Pb$_{2}$Mg$_{6}$Se$_{4}$Te$_{3}$S (Fmm2), -3% biaxial strain in the (001) plane | PBEsol+D3(BJ) | electron band mass: 0.39 m_e
NaLi$_{2}$LaP$_{2}$ (P-3m1) | vdW-DF2 | electron band mass: 0.57 m_e
PbMgZn2Te4 (P3m1) | r2SCAN+D3(BJ) | electron band mass: 0.70 m_e
C$_{17}$H$_{15}$NO$_{4}$ (P1) | PBEsol+D3(BJ) | electron band mass: 4.71 m_e
LaBi$_{2}$O$_{4}$Cl (P4/mmm), +1% biaxial strain in the (001) plane | PBEsol | electron band mass: 0.27 m_e
HgMg$_{2}$Zn$_{2}$SeTe$_{4}$ (Cm) | PBEsol (remark: doubtful: the gap is so narrow that the bands may be inverted) | electron band mass: 0.06 m_e
SnS (P21/m), +2% biaxial strain in the (001) plane | optB88-vdW (remark: doubtful) | electron band mass: 0.18 m_e; vs measured: unstrained SnS (Pnma): electron mass 0.45 m_e (density-of-states, approximate)
Pb$_{2}$SiS$_{4}$ (P2$_{1}$/m) | GLLB-SC | electron band mass: 0.43 m_e
SbNO (I212121), -4.5% uniaxial strain along [001] | LDA | electron band mass: 0.41 m_e
GaSiO$_{3}$ (P-31m), +2.25% shear strain between [1-100] and [0001] | r2SCAN | electron band mass: 0.41 m_e
Cd7HgSeTe7 (Pmm2) | LMBJ | electron band mass: 0.14 m_e
GeSi13 (Cm), at 1 GPa | GFN1-xTB (tight binding) (remark: doubtful) | electron band mass: 0.40 m_e